Simulation summary

monoclinic HfO2 in P21/c, Ti on Hf's site next to interstitial N, charge +2, C1 symmetry | DFT-r2SCAN | mean separation of the defect's nitrogen atom from 2 neighbouring oxygen atoms: 1.366 Å | net spin magnetic moment: 1 Bohr magnetons